Experimentally, AgCl (Fm-3m) has a density of 5.56 g/cm³ (face centered cubic) and a = 5.545 Å (rock salt, 293 K). We ran PBEsol on NaCl-type silver monochloride and found that its density ρ is 5.878 g cm⁻³, its average distance from each atom to its closest neighbor is 2.725 angstrom, its unit-cell parameter a is 5.451 angstrom and its mean distance d_avg of the 6 nearest atoms from the Cl site is 2.725 angstrom.

We ran PBE on V3Sb2 (vanadium antimonide) in R-3m ((0001)-plane biaxial strain: +2%) and found that its volume is 18.6 Å3/atom.

When SnSi4Ge5 in I-4 (+0.5% uniaxial strain along [001]) is calculated with r²SCAN, the electron band mass is 0.26 m_0.

We ran PBE on Sr2HfTiO6 (strontium hafnium titanium oxide) in Pmm2 ((001)-plane biaxial strain: -3%) (remark: doubtful) and found that its harmonic average of the effective mass of holes over crystal directions is 1.338 m_0.

We ran HSE06 on GeSi3 in Fmm2 and found that its theoretical minimum vertical band gap is 0.928 eV.

When NbWMo2Se8 (niobium tungsten molybdenum selenide) in Pmm2 (+1.6% biaxial (010) strain at constant perpendicular cell length) is calculated with PBE+D3(BJ), the strain energy per atom is 6.627 meV atom⁻¹ and the average in-plane normal stress (+ tensile, − compressive) is 3.333 GPa.

When a freestanding sheet of In4AlGaTe6 (indium aluminum gallium telluride) is calculated with HSE06@PBE, the theoretical minimum vertical band gap is 2.288 eV.

We ran SevenNet-0 (machine-learned potential) on RuNi3Si2 (ruthenium nickel silicide) in P-3m1 and found that its volume is 11.7 Å3/atom.